DFT results

RPBE//rev-vdW-DF2 run on BH3* + Cl* → BH2* + HCl* on Rh(111) predosed to 4.0 Cl per nm², 1.01 nm² surface supercell (remark: not checked against measurements; an adsorbed state may be short-lived) finished: ΔEr (each adsorbed species calculated separately) = 0.81 eV
r2SCAN with HSE06 band edges run on ordered Sc0.125Al0.875N in Cm, no. 8, interstitial Mg atom, ordered alloy, elemental reference states for all atomic chemical potentials (remark: a lower state may be missing; not checked against measurements) finished: defect formation energy E^f for a mid-gap Fermi level = 2.75 eV, ground-state defect charge for EF − EV = Eg/2 = 2 e
r2SCAN with HSE06 band edges run on polar orthorhombic zirconium(IV) oxide, B replacing Zr (remark: the carriers may be the host's own; a charge may not be stable; this method missed its lab check) finished: highest stable charge state = 3 e
ωB97M-V/SMD//B3LYP-D4 with 12 explicit outer waters plus a DLPNO-CCSD(T) correction found without them run on aqueous speciation reaction [WO2Cl(OH)(H2O)2] + Cl⁻ + H⁺ = [WO2Cl2(H2O)2] + H2O (remark: not checked against measurements, and ωB97M-V/SMD's mean absolute error on binding constants is 1.8 log units) finished: log Keq at 25 °C = -4.9
r2SCAN+rVV10 run on Cl2 on amorphous HfO2 with 6.7 OH/nm², adsorbed as the whole molecule, 0.84 per square nanometre (remark: one small patch, and a learned potential made the glass) finished: energy cost of deforming the surface to its adsorbed geometry = 0.12 eV, adsorbate distortion energy = 0.11 eV, interaction term of the adsorption energy, with adsorbate and surface in their deformed geometries = -0.91 eV, non-local van der Waals contribution to the adsorption energy = -0.27 eV, zero-point energy change upon adsorption (ΔZPE) = 0.02 eV, top harmonic vibrational wavenumber of the adsorbate = 381 cm-1
HSE06 ΔSCF on r2SCAN+rVV10 geometries run on a-SiO2 with OH coverage of 4.1 nm⁻², N atom (in C8H25MoN4; bonded to 2 C and Mo; one of 3 alike) of reacted Mo(NMe2)4 (turned into C8H25MoN4 (with H from the slab, on O)), θ = 0.69 nm⁻² (remark: its lab check passed, but had no case like this; one small patch, and a learned potential made the glass; the surface is metastable, as it has a lower form; other products may be lower) finished: N 1s BE (vs. E_vac of the adsorbate-free surface, one-point calibration to experiment) = 402.97 eV
optB88-vdW//rev-vdW-DF2 run on the reaction CCCC* → CCC* + C* on Si-terminated IrSi(011) (axes b < a < c) (remark: the same calculation in rev-vdW-DF2 missed its lab check; the barrier may be too low, as DFT didn't follow the whole path) finished: activation energy from the adsorbed reactant = 1.83 eV
ωB97M-V//ωB97X-D3(BJ) run on gas-phase dissociation Ga(EtCp)Me2 → Ga(EtCp)Me + CH3 (remark: not checked against measurements) finished: BDE at 0 K = 3.13 eV